DFT results

r2SCAN gives TaCo2In in Fm-3m a D(E) averaged from about 0.2 eV below to about 0.2 eV above EF of 0.210 states/eV per atom, a mean Fermi velocity ⟨vF⟩ of 4.893 10⁵ m/s, a spin polarisation of the electronic states near the Fermi level of 90.85 % and a highest spin magnetic moment among all atomic sites of 1.191 μ_B.